Simulation summary

[GGA-PBE] Ag3Cu3AlSn in Pm, neutral Al-on-Cu antisite (site 3 of 3), cell size N_atoms = 32: electronic density of states near the Fermi level (within about 0.4 eV) = 0.274 states/eV per atom
[DFT-LDA] SnPtS4 in P2/m, sheet, 2 layers: cleaving energy = 0.22 J/m²